Computed values

- Ni$_{2}$TbSb$_{2}$(113) surface [P4/nmm], nonmagnetic calculation: DFT (r2SCAN) work function 4.24 eV
- NiNbSi(210) surface [Pnma]: RPBE adsorption energy of N by RPBE -1.01 eV